DFT results

According to PBE, wurtzite AlSb (No. 186) (remark: doubtful) has a mean electronic dielectric constant ε$_∞$ of 11.80 and a polarization-averaged long-wavelength refractive index of 3.435. In the lab, AlSb (F-43m) shows an electronic permittivity of 10.2 (optical dielectric constant). In the lab, AlSb (zincblende, F-43m) shows a refractive index of 3.4 (300 K).